At the r2SCAN+rVV10 level, C16H14CuI2N2O5 (space group P-1) shows a mean Bader basin volume (N) of 12.7 Å³, a mean Bader basin volume (H) of 5.5 Å³, a mean Bader basin volume (Cu) of 10.4 Å³, a mean Bader basin volume (C) of 9.3 Å³, a mean Bader basin volume (O) of 16.7 Å³ and a mean Bader basin volume (I) of 46.1 Å³.
At the r2SCAN level, ZrFeCoSn (space group F-43m) shows a colour CIELAB (L*) of 72, a colour CIELAB (a*) of 1, a colour CIELAB (b*) of -5 and a colour CIELAB (C*) of 5.
According to r2SCAN, LaCdSbO (space group P4/nmm) has a calculated least direct gap of 1.10 eV and a calculated band gap with spin-orbit coupling of 0.83 eV.
At the r2SCAN level, AuSi2As4 (space group I-42m) shows an electrons per atom (filled shells, Au 5d) of 9.7, a band centre from the Fermi level (filled shells, Au 5d) of -4.26 eV, an electrons per atom (filled shells, Si 3p) of 2.5, an electrons per atom (filled shells, As 4s) of 1.7, a band centre from the Fermi level (filled shells, As 4s) of -11.07 eV and an electrons per atom (filled shells, As 4p) of 3.4.
According to r2SCAN, Hf4RuRh3 (space group P4/mmm) has a reflectance (450 nm) of 35 %, a reflectance (550 nm) of 37 %, a reflectance (633 nm) of 48 % and a reflectance (650 nm) of 49 %.
At the r2SCAN+U level, neodymium chromite (NdCrO3) (space group Pnma) shows a bulk over shear modulus of 1.94, a longitudinal sound speed of 6.81 km/s, a transverse sound speed of 3.77 km/s, a mean sound speed of 4.20 km/s, a Debye temperature of 553 K and a minimum lattice thermal conductivity of 1.6 W/(m K).
At the r2SCAN level, Cu2PtO5 (space group C2/c) shows a bulk modulus of 182 GPa.
At the r2SCAN+rVV10 level, Bi3SiS6 (space group Cmc21) shows a plasma frequency of 1.64 eV, a rms Fermi velocity of 2.34 ×10⁵ m/s, a resistivity times mean free path of 46.7 ×10⁻¹⁶ Ω m², a lowest plasma frequency of 1.48 eV, a highest plasma frequency of 1.73 eV and a resistivity times mean free path along best axis of 40.6 ×10⁻¹⁶ Ω m².
According to r2SCAN, Y2Ir2Sn (space group Immm) has an electrons per atom (filled shells, Y 4d) of 2.0, a band centre from the Fermi level (filled shells, Y 4d) of -2.68 eV, an electrons per atom (filled shells, Ir 5d) of 8.1, a band centre from the Fermi level (filled shells, Ir 5d) of -2.74 eV, an electrons per atom (filled shells, Sn 5s) of 1.3 and a band centre from the Fermi level (filled shells, Sn 5s) of -8.30 eV.
At the r2SCAN level, Hf2Fe5AlB2 (space group P4/mbm) shows a site moments (Hf) of -0.22 μB, a site moments (Al) of -0.06 μB and a site moments (B) of -0.12 μB.
At the r2SCAN level, Fe5CoGa2 (space group Pbam) shows an energy of formation of -0.13 eV/atom.
At the r2SCAN level, Mg5Zn2 (space group C2/c) shows an absorption of a small sphere in water (400 to 700 nm) of 7.1 μm²/μm³ and an absorption of a small sphere in water (700 to 1350 nm) of 1.8 μm²/μm³.